DFT results

formula	space group	case	functional	remark	result
Bi2Te3-type In2Te3	-	point defect Au_In, Au doping level: 12.5%	LDA	-	density of states N(E) averaged over approximately E_F ± 0.4 eV 0.418 states/eV per atom
NbCo5	F-43m	neutral B interstitial, 24-atom cell	HSE12s	-	density of states N(E) averaged over approximately E_F ± 0.4 eV 0.289 states/eV per atom; spin polarization P close to the Fermi level 11.13 %; net magnetic moment of the simulation cell (spin only) 34.99 Bohr magnetons; largest local spin magnetic moment μ_spin 2.193 Bohr magnetons
C1 N2 Nb1 Ta2	Cm	neutral point defect Vac_Ta (site 3 of 4), 36-atom supercell	PBEsol	-	density of states N(E) averaged over approximately E_F ± 0.4 eV 0.399 states/eV per atom
CaZnGe	P-6m2	neutral Ca vacancy (site 1 of 2), 36-atom cell	LDA	doubtful: the average over energy may be far from the value at the Fermi level itself, and can even change the other way	density of states N(E) averaged over approximately E_F ± 0.4 eV 0.318 states/eV per atom
Ga3 Ti12 Zn1	P4/mmm	neutral point defect Vac_Ti (site 2 of 5), 32-atom supercell	SOGGA	-	density of states N(E) averaged over approximately E_F ± 0.4 eV 1.153 states/eV per atom
Hf3 P1 Te3	P2_1/m	-	rev-vdW-DF2	-	density of states N(E) averaged over approximately E_F ± 0.4 eV 0.387 states/eV per atom
Ti3Sn	Pm-3m	Mg substituting for Ti, 1 in 24	HSE06	-	density of states N(E) averaged over approximately E_F ± 0.4 eV 0.891 states/eV per atom
Co7 Ge6 Ti4	Im-3m	point defect W_Ti, 1 out of 8	HSE12s	doubtful: the cells may be in different spin or electronic states, so their differences needn't come from the stated change	density of states N(E) averaged over approximately E_F ± 0.4 eV 0.224 states/eV per atom; spin polarization P close to the Fermi level 7.41 %; net magnetic moment of the simulation cell (spin only) 24.32 Bohr magnetons; largest local spin magnetic moment μ_spin 2.068 Bohr magnetons
Mg4In5Ga	P4/mmm	Cd substituting for Ga, 1 in 4	PBEsol	-	density of states N(E) averaged over approximately E_F ± 0.4 eV 0.376 states/eV per atom
L12 TiAl3	Pm-3m	point defect Sn_Ti, 1 out of 8	TM	-	density of states N(E) averaged over approximately E_F ± 0.4 eV 0.547 states/eV per atom
Cr8 N1	P4_2/mnm	neutral point defect Vac_N, 36-atom supercell	PBEsol	doubtful: the cells may be in different spin or electronic states, so their differences needn't come from the stated change	density of states N(E) averaged over approximately E_F ± 0.4 eV 0.815 states/eV per atom
CoCuIn3	P3m1	Sn substituting for In (next to 3 Co and 3 Cu), 1 in 18	r2SCAN	-	density of states N(E) averaged over approximately E_F ± 0.4 eV 0.387 states/eV per atom